Simulation summary

According to r²SCAN, an O atom (bonded to 1 In, 1 Ga and 1 Zn; 3.21 Å from the defect) at an O vacancy holding one H (charge -1; as H on metal; the missing O was bonded to 1 In, 1 Ga and 2 Zn; nearest metals Ga at 1.9 Å, In at 2.2 Å, Zn at 2.2 Å, Zn at 2.7 Å and Zn at 3.6 Å) in a-InGaZnO$_{4}$ (cooling rate 270 K/ps) (remark: such values missed their lab check; a learned potential made the glass; it may ionize in a larger cell; metals trap two of the electrons, and in HSE06 such forms are almost never as stable as charge +1) has a ¹⁷O quadrupolar coupling constant C_Q of -4.01 MHz and a η$_{Q}$ of 0.89.